crystal & symmetry & system & theory & remark & result \\
\hline
powellite (calcium molybdate) & - & oxygen vacancy defect & DFT-HSE06 & further charges may be stable & ZPL (e⁻ capture at q = +2) 2.60 eV; Franck-Condon shift dFC for capture of an electron by a center of charge +2 1.34 eV; mean phonon energy of the q → q − 1 electron-capture transition with q = +2 66 meV; S (Huang–Rhys, lower bound) for e⁻ capture at q = +2 20.4; classical electron capture barrier ΔEb (initial charge +2) 0.29 eV; emission peak energy for radiative electron capture in charge state +2 1.26 eV \\
NaRhZrO4 & Imma & O vacancy, site 8h at 0 0.05 0.25 & r2SCAN with HSE06 band edges & further charges may be stable & ZPL (h⁺ capture at q = -1) 1.82 eV; Franck–Condon shift for hole capture at charge -1 0.89 eV; average phonon energy for hole capture in charge state -1 38 meV; lower-bound Huang-Rhys factor for capture of a hole by the defect with charge -1 23.8; classical barrier ΔEb for non-radiative hole capture in the -1 charge state 0.24 eV; PL peak position for radiative hole capture by the -1 charge state 0.92 eV \\
Sr₃MoO₆ & P2₁/c & oxygen vacancy defect, site 4e at 0.18 0.05 0.28 & r2SCAN with HSE06 band edges & further charges may be stable; From another starting structure this defect rearranged the whole cell, so a lower form exists, its energies are upper limits, and its levels may be wrong & ZPL (h⁺ capture at q = +1) 2.55 eV; Franck–Condon shift for hole capture at charge +1 0.86 eV; average phonon energy for hole capture in charge state +1 76 meV; lower-bound Huang-Rhys factor for capture of a hole by the defect with charge +1 11.3; classical barrier ΔEb for non-radiative hole capture in the +1 charge state 0.83 eV; PL peak position for radiative hole capture by the +1 charge state 1.69 eV \\
LiTbSe2 & R-3m & Mg on Tb's site & r2SCAN with HSE06 band edges & - & ZPL (e⁻ capture at q = 0) 2.14 eV \\